{"compound": "Si dangling bond (backed by three Si) with Sb in place of the Si near the interface of SiO2 on Si0.75Ge0.25(001) strained to Si", "system": "in the Si0.75Ge0.25, 0.8 Å away from interface 2", "method": "HISS", "remark": "one site in one model; shallow levels aren't counted", "stable charge state q for E_F anywhere in the Si0.75Ge0.25 band gap [e]": 0.00}